- surface-hydroxylated m-ZrO$_{2}$($\bar{1}$11) (4.5 OH_br/nm²), O atom (bonded to C; one of 2 alike) of intact adsorbed tricarbonyl(1,3-cyclohexadiene)ruthenium, coverage 0.75 per nm²: r²SCAN on r²SCAN+rVV10 geometries atoms-in-molecules (AIM) charge on O in the ground state -1.15 e, Bader charge on O in the core-hole state, including the charge of the hole -0.68 e, change in adsorbate Bader electron population from the ground state to the core-hole state (overestimates electron transfer) 0.08
- amorphous HfO$_{2}$ with a surface OH density of 6.7 nm⁻², surface O atom (bonded to 2 H and Hf; donating 2 H bonds to O; 2.9 Å below the adsorbate-free surface's top heavy atom) beside reacted BuPO3H2 (split into C4H10O3P (on Hf) and H (on O)), coverage 0.42 per nm²: r²SCAN on r²SCAN+rVV10 geometries (remark: one small patch, and a learned potential made the glass; other products may be lower) atoms-in-molecules (AIM) charge on O in the ground state -1.36 e, Bader charge on O in the core-hole state, including the charge of the hole -0.87 e
- clean Cu$_{2}$O(111) slab, surface O atom (bonded to H, and to Si of the adsorbate; 2.0 Å above the adsorbate-free surface's top heavy atom) beside reacted SiH2(NHtBu)2 (split into C8H21N2Si (on Cu and O) and OH (with O from the slab, with no bond to the surface)), coverage 0.81 per nm²: r²SCAN on r²SCAN+rVV10 geometries (remark: another termination may be more stable; the surface is metastable, as it has a lower form; includes a rearrangement of the slab; other products may be lower) atoms-in-molecules (AIM) charge on O in the ground state -1.50 e, Bader charge on O in the core-hole state, including the charge of the hole -1.03 e
- amorphous Al$_{2}$O$_{3}$ with a surface fluorine density of 7.2 nm⁻², surface O atom (bonded to 3 Al, and to Ga of the adsorbate; 2.0 Å below the adsorbate-free surface's top heavy atom) beside intact adsorbed GaEt3, coverage 0.90 per nm²: r²SCAN on r²SCAN+rVV10 geometries (remark: one small patch, and a learned potential made the glass; the surface is metastable, as it has a lower form; a bond of the surface opens) atoms-in-molecules (AIM) charge on O in the ground state -1.64 e, Bader charge on O in the core-hole state, including the charge of the hole -0.97 e
- hafnon (hafnium silicate), Al$_\text{Si}$–Ti$_\text{Hf}$ center, charge -1: r2SCAN O Bader charge (one atom, 0.5 Å from the defect center) -1.32 e, O Bader charge (one atom, 2.3 Å from the defect center) -1.46 e, O Bader charge (one atom, 2.4 Å from the defect center) -1.46 e, O Bader charge (one atom, 2.7 Å from the defect center) -1.45 e, Hf Bader charge (one atom, 2.7 Å from the defect center) 2.73 e, ⟨q$_{Bader}$⟩ over 4 O atoms at 2.8 Å from the defect centre -1.44 e
- hydroxylated hexagonal La2O3(0001), with 10.0 OH per nm², surface O atom (bonded to 3 La, and to Al of the adsorbate; 0.3 Å below the adsorbate-free surface's top heavy atom) beside the adsorbed product of the step O-H* + AlCl3 → O-AlCl2* + HCl, coverage 0.83 per nm²: r²SCAN on r²SCAN+rVV10 geometries (remark: one of several forms of this termination; the surface is metastable, as it has a lower form; the product may have lower forms; a little less sure, as it converged slowly) Bader charge on O in the core-hole state, including the charge of the hole -0.88 e
- low-cristobalite SiO$_{2}$ (101) facet terminated by single silanols at 4.9/nm², O atom (in C7H9MgO3; bonded to 2 O) of the adsorbed product of the step O-Mg(EtCp)* + O3 → O-Mg(EtCpO3)* (earlier: Mg(EtCp)2 binds at O-H and loses EtCp as EtCpH), coverage 0.61 per nm²: r²SCAN on r²SCAN+rVV10 geometries (remark: the product may have lower forms) atoms-in-molecules (AIM) charge on O in the ground state -0.07 e
- hydroxylated anatase TiO2(001), with 4.7 terminal OH per nm², O atom (in HI2OTi; bonded to H and Ti, and to Ti of the surface; donating an H bond to O) of the adsorbed product of the step O-TiI3* + H2O → O-TiI2(OH)* + HI (earlier: TiI4 binds at O-H and loses I as HI), coverage 0.78 per nm²: r²SCAN on r²SCAN+rVV10 geometries (remark: the real surface's full reconstruction is left out; the product may have lower forms) atoms-in-molecules (AIM) charge on O in the ground state -1.27 e, Bader charge on O in the core-hole state, including the charge of the hole -0.84 e, change in adsorbate Bader electron population from the ground state to the core-hole state (overestimates electron transfer) 0.28